Calculated properties

1. single H_Al defect 1.1 Å beneath the Al-terminated Al3Ti(110) surface, H off-centre in the vacancy, vacancy formation energy included: RPBE on rescaled rev-vdW-DF2 geometries (remark: the same calculation in rev-vdW-DF2 missed its lab check on pure metals) energy to substitute H for Al, with H from ½ H2(g) and Al returned to Al(s) 1.82 eV, E_seg (vs. equivalent site 4.0 Å deep, negative when this site is preferred) -0.22 eV
2. monoclinic (P21/c) ZrO2 with Al on 6.25% of the cation sites and compensating vacancies on 1.56% of the O sites, with the dopants filling adjacent cation planes in turn, normal to the polar phase's b axis, stress-free, Zr30Al2O63 cell: HSE06 on r2SCAN+rVV10 geometries (remark: not checked against measurements) energy referenced to the polar Pca21 structure -58.3 meV per formula unit
3. O vacancy with added N near the amorphous SiO2/amorphous InGaZnO4 interface, within non-crystalline InGaZnO4, 6.3 Å from interface no. 2: TASK (remark: one site in one model; the glass itself may hold the carrier; includes a wider rearrangement of the stack; an unsure charge correction; its depth differs with its charge; the same calculation in HSE06 missed its lab check) (+5/+4) charge transition level above the VBM of amorphous InGaZnO4 0.78 eV, (+4/+3) charge transition level above the VBM of amorphous InGaZnO4 0.70 eV
4. monoclinic (P21/c) Hf0.5Zr0.5O2 with Ba on 6.25% of the cation sites and Nb on 12.5% of the cation sites, stress-free, one quasi-random Hf13Zr13Nb4Ba2O64 cell: r2SCAN+rVV10 (remark: the monoclinic phase is strongly distorted) effective coordination number of Nb 5.8, mean bond length of niobium atoms 2.006 angstrom, effective coordination number of Hf 6.3, mean bond length of hafnium atoms 2.114 angstrom, effective coordination number of Zr 6.3, mean bond length of zirconium atoms 2.131 angstrom
5. diamond cubic Si (Fd-3m), Ga on Si's site next to interstitial Mn, charge +1, spin 5/2, about C3v symmetry, nucleus: Si with 4 Si at 2.36 to 2.42 Å and 1 Mn at 2.82 Å, 2.82 Å from the atom with the most spin, mean of 3 alike: PBEsol on HSE06 geometries (remark: the isotropic part lacks core polarization) isotropic part of the ²⁹Si hyperfine tensor -3.46 MHz, ²⁹Si dipolar hyperfine coupling T (A∥ = a_iso + 2T) -1.08 MHz
6. otherwise adsorbate-free InP(110) surface, reaction C2H5* + H* → C2H6(g) (recombinative desorption) at two top atoms that face each other across a trough (In-C2H5 and P-H), surface cell area 1.47 nm²: r2SCAN+rVV10 d(C–H) at the TS (bond formed) 1.55 angstrom, TS bond length of the In–C bond that is cleaved 2.41 angstrom, TS bond length of the P–H bond that is cleaved 1.66 angstrom, νi(TS), lower bound 1179 cm-1
7. a bilayer of MoSSe (S-Mo-Se from the bottom) on MoSSe (Se-Mo-S from the bottom) in AbA BcB stacking, under a vertical pressure of 1 GPa, sites lettered from the bottom, anions in capitals: optB86b-vdW (remark: not checked against measurements; sensitive to the choice of valence shells) interlayer separation measured between the facing planes of atoms 2.881 angstrom
8. porous OSG (SiCOH) network of composition Si27C18O45H54 with three Si atoms for every two methyl groups, reaction Si-CH3 + HBr → Si-Br + CH4 of one molecule with one Si-CH3 bond, attack at the Si of one SiO3C1 unit, 1.84 Å bond picked for low final-state energy, leaving C attached to 3 H and 1 Si at 110°, 111° and 111° to this bond: transition-state theory on r2SCAN+rVV10 (remark: not checked against measurements; the glass is a bond-switching model; no tunnelling or back reaction) base-10 logarithm of the ZPE-inclusive rate prefactor in s⁻¹ at 900 °C 11.7
9. substitutional N on an O site with added H near the amorphous Al2O3/amorphous InGaZnO4 interface, within non-crystalline InGaZnO4, 0.6 Å from interface no. 2: r2SCAN (remark: one site in one model; includes a wider rearrangement of the stack; an unsure charge correction; its depth differs with its charge; not checked against measurements) passivation reaction energy referenced to H2 molecules, with the Fermi level at mid-gap of amorphous InGaZnO4 (negative = exothermic) -1.62 eV
10. antiferrodistortive strontium titanate, cadmium-for-titanium substitution (Cd(Ti)), charge -1, spin 1/2, about C1 symmetry, nucleus: O with 1 Ti at 1.81 Å, 1 Cd at 2.14 Å and 4 Sr at 2.58 to 3.04 Å, 5.01 Å from the atom with the most spin: PBEsol on HSE06 geometries (remark: this charge is never the stable one; some of the distortion may be the host's own) ¹⁷O A_iso -5.09 MHz, anisotropic part b of the ¹⁷O hyperfine interaction (A∥ = a_iso + 2b) -3.58 MHz, ¹⁷O nuclear quadrupole coupling e²Qq/h -1.65 MHz, site spin magnetisation (Voronoi-cell integration) 0.021 electrons
11. alpha-quartz silica, aluminum–germanium defect pair (Al(Si)–Ge(Si)), total magnetization (μB): 2 for q = +1, 1 for q = 0, metastable minimum for q = +1: HISS (remark: the pair isn't bound at some charges) ΔQ (+1/0) 2.42 amu^½ Å, largest atomic displacement between the +1 and 0 charge states 0.18 angstrom
12. rock salt Al0.67Sc0.33N with P on 4.17% of the anion sites, relaxed lattice parameters and positions (zero stress), one Al32Sc16P2N46 SQS, no configurational averaging: LDA (remark: the same calculation in HSE06 missed its lab check) calculated electronic band gap (counting any defect levels) 0.70 eV
13. hydroxylated (010) surface of β-Ga2O3 with terminal and bridging OH densities of 5.8 and 5.8 nm⁻², respectively, reaction O-SnMe(NMe2)2* + H2O → O-SnMe(NMe2)(OH)* + HNMe2 (co-reactant's ligand exchange; following O-H* + SnMe(NMe2)3 → O-SnMe(NMe2)2* + HNMe2; the grafted Sn is bonded to one O and one OH of the surface), surface cell area 1.37 nm²: transition-state theory on rev-vdW-DF2//r2SCAN+rVV10 (remark: r2SCAN+rVV10 missed its lab check on barriers; a higher saddle may lie on the way; the barrier may be largely the molecule's release from another site) base-10 logarithm of the per-site rate (s⁻¹, per free site) of barrier crossing from the gas at 1 Torr and 100 °C 1.3, base-10 logarithm of the per-site rate (s⁻¹, per free site) of barrier crossing from the gas at 1 Torr and 200 °C 1.3, base-10 logarithm of the per-site rate (s⁻¹, per free site) of barrier crossing from the gas at 1 Torr and 300 °C 1.4, base-10 logarithm of the per-site rate (s⁻¹, per free site) of barrier crossing from the gas at 1 Torr and 400 °C 1.4, log10 of the rate constant in s⁻¹ from the adsorbed state at 100 °C 4.3, log10 of the rate constant in s⁻¹ from the adsorbed state at 200 °C 6.0
14. gas-phase reaction Mo(N(CH3)2)4 + cyclo[NHSiH2NHSiH2] → Mo(cyclo[NSiH2NHSiH2])(N(CH3)2)3 + HN(CH3)2, second reactant: a molecular model of a silazane ring of two Si; surface modeled: silicon nitride: transition-state theory with Eckart tunneling on PBE0-D3(BJ)//ωB97X-D3(BJ) (remark: not checked against measurements; a structure keeps a stray imaginary mode) log₁₀ of the rate coefficient in cm³ molecule⁻¹ s⁻¹ at 100 °C in the high-pressure limit -21.7, log₁₀ of the rate coefficient in cm³ molecule⁻¹ s⁻¹ at 200 °C in the high-pressure limit -20.5, log₁₀ of the rate coefficient in cm³ molecule⁻¹ s⁻¹ at 300 °C in the high-pressure limit -19.6, log₁₀ of the rate coefficient in cm³ molecule⁻¹ s⁻¹ at 400 °C in the high-pressure limit -18.9
15. sapphire (alumina), yttrium–oxygen defect pair (Y(Al)–O(i)), charge +1, C1 symmetry, local vibrational mode: the only one, mainly a stretch of O-O: RPBE at r2SCAN's lattice (remark: its lab check passed, but had no case like this) harmonic frequency 1084 cm-1
16. aluminum nitride (AlN), carbon-for-aluminum substitution (C(Al)), total magnetization (μB): 1 for q = -2, 0 for q = -3, metastable minimum for q = -2: HISS (remark: one charge is never the lowest (negative U); this method missed its lab check) trap level Et − Ev (−3/−2) 5.13 eV, trap depth Ec − Et (−3/−2) 1.49 eV